First-principles data

Formula	Symmetry	Method	Remark	Result	experiment
PbCoF4	C2/m	DFT-PBEsol	-	shear modulus (Hill average) 19.60 GPa; Young's modulus (Hill average) 51.22 GPa; largest spin moment on one atom 2.656 μB; Poisson's ratio (Hill average) 0.307; longitudinal speed of sound in a polycrystal 3.332 km/s; transverse speed of sound in a polycrystal 1.760 km/s	-
PtPd3	Cmmm, #65	EAM (force field)	-	shear modulus (Hill average) 61.12 GPa; Young's modulus (Hill average) 169.0 GPa; Poisson's ratio (Hill average) 0.383; longitudinal speed of sound in a polycrystal 4.690 km/s; transverse speed of sound in a polycrystal 2.046 km/s; elastic Debye temperature 281.3 K	-
BaBi	P63/mmc	vdW-DF-C09	-	shear modulus (Hill average) 11.50 GPa; Young's modulus (Hill average) 30.80 GPa; elastic constant C11 42.96 GPa; elastic constant C12 33.72 GPa; elastic constant C13 19.49 GPa; elastic constant C33 56.53 GPa	-
rock-salt HgS	Fm-3m	DFT-r2SCAN	doubtful	shear modulus (Hill average) 16.94 GPa; Young's modulus (Hill average) 47.38 GPa; Poisson's ratio (Hill average) 0.398; longitudinal speed of sound in a polycrystal 3.299 km/s; transverse speed of sound in a polycrystal 1.358 km/s; elastic Debye temperature 165.8 K	HgS (cinnabar, P3121): longitudinal speed of sound 2.4 km/s, transverse speed of sound 1.27 km/s; HgS (phase not stated): Debye temperature 152 K (calorimetric, extrapolated to 0 K)
Hf2InN	R-3m, #166	PET-OMat-S (machine-learned potential)	-	shear modulus (Hill average) 70.07 GPa; Young's modulus (Hill average) 179.8 GPa; elastic constant C11 250.6 GPa; elastic constant C12 81.38 GPa; elastic constant C13 87.79 GPa; elastic constant C33 227.4 GPa	-
Co15AgSn4	P4/mmm, #123	PET-OMat-S (machine-learned potential)	-	shear modulus (Hill average) 49.18 GPa; Young's modulus (Hill average) 132.5 GPa; elastic constant C11 180.1 GPa; elastic constant C12 125.9 GPa; elastic constant C13 126.4 GPa; elastic constant C33 179.1 GPa	-
W16AgAu	C2/m	PET-MAD-S 1.6 (machine-learned potential)	-	shear modulus (Hill average) 97.92 GPa; Young's modulus (Hill average) 258.3 GPa; Poisson's ratio (Hill average) 0.319; longitudinal speed of sound in a polycrystal 4.452 km/s; transverse speed of sound in a polycrystal 2.295 km/s; elastic Debye temperature 302.9 K	-
ordered Cd0.5Zn0.5S	P4/mmm, #123	PET-OMAD-S (machine-learned potential)	-	shear modulus (Hill average) 40.92 GPa; Young's modulus (Hill average) 105.6 GPa; elastic constant C11 137.5 GPa; elastic constant C12 59.02 GPa; elastic constant C13 53.77 GPa; elastic constant C33 145.3 GPa	-